Simulation summary

| Formula | Case | Functional | Remark | Result |
|---|---|---|---|---|
| reaction Zr(CH2)(CH3)* → Zr(CH3)* + CH2* on Al-terminated D0₂₃-ZrAl3(110) | - | RPBE//rev-vdW-DF2 | the saddle has no imaginary mode on a rigid slab | activation barrier from the adsorbed reactant 0.88 eV |
| SiFCH3* → CH3* + SiF* on the Mo/Si-terminated tetragonal MoSi2(110) surface | - | optB88-vdW//rev-vdW-DF2 | the same calculation in rev-vdW-DF2 missed its lab check | activation barrier from the adsorbed reactant 0.74 eV |
| the reaction SiH3CH3* → CH3* + SiH3* on Si-terminated Mo3Si(110) precovered with 3.0 CO per nm² | 1.35 nm² cell | RPBE//rev-vdW-DF2 | - | activation barrier from the adsorbed reactant 0.97 eV; reverse activation barrier from the separately adsorbed products 0.75 eV; energy of the transition state relative to the gas-phase reactant 0.27 eV; energy of the transition state less that on the clean surface, both relative to the gas 0.03 eV |
| adsorbed CHCC → adsorbed CCC + adsorbed H on θ-CuAl2(101) with Al/Cu termination | - | optB88-vdW//rev-vdW-DF2 | the same calculation in rev-vdW-DF2 missed its lab check; the surface itself rearranges | activation barrier from the adsorbed reactant 1.66 eV |